DFT results

N12 run on IrPtCuAl (No. 216) finished: single-crystal elastic constant C44 = 114.5 GPa, Poisson's ratio (Voigt–Reuss–Hill average) = 0.346, polycrystalline longitudinal elastic wave velocity v_l = 4.673 km s⁻¹, speed of sound (shear waves, polycrystal) = 2.270 km s⁻¹, elastic Debye temperature θ_D = 320.2 K
DFT-PBEsol run on MgHg2Zn3Te6 (No. 156), uniaxial strain ε = -3.6% along [0001] (remark: without LO-TO splitting) finished: top zone-centre optical mode = 280 cm-1
HSE06+D3 run on SbGaSSe2 (No. 160) (remark: without LO-TO splitting) finished: top zone-centre optical mode = 416 cm-1
MACE-MPA-0 (machine-learned potential) run on In3Ga2P3Sb2 (No. 160) (remark: without LO-TO splitting) finished: top zone-centre optical mode = 329 cm-1
hybrid DFT (HSE06) run on SrMg6Al2 (P4/mmm) finished: E_form = -0.09 eV atom⁻¹
r2SCAN+D4 run on Si2TeS3 (Cm) finished: E_form = -0.60 eV atom⁻¹
r2SCAN0 run on YInS2 (No. 166), using the YInSe2 cell parameters finished: calculated direct band gap = 3.743 eV
hybrid DFT (HSE06) run on MoRu (No. 129) finished: atomic volume = 14.7 Å^3/atom
HSE06+D3(BJ) run on NbPt3S6Se2 (P3m1) finished: E_form = -0.65 eV atom⁻¹
DFT (r2SCAN) run on MgSc2Rh (No. 99), at 6 GPa finished: unit-cell parameter a = 3.188 Å, lattice parameter c = 7.284 Å, ρ = 4.869 g/cm³, average nearest-neighbour interatomic distance = 2.794 Å, avg. 1NN shell distance (Sc site) = 3.114 Å
rVV10 run on WSeTe (No. 12), (100) biaxial strain, ε = -3% finished: lowest ω_opt(Γ) (< 0 if imaginary) = 93.06 cm-1
optB88-vdW run on Sc3TaN4 (No. 65) finished: N(E) within ~0.2 eV of E_F = 0.236 states/eV per atom